| formula | symmetry | case | functional | near-Fermi-level density of states (DOS, window half-width ≈ 0.2 eV) [states/eV per atom] |
|---|---|---|---|---|
| cubic Nb1 O3 Pb1 | Pm-3m | -3.6% biaxial strain in the (001) plane | DFT-PBE | 0.356 |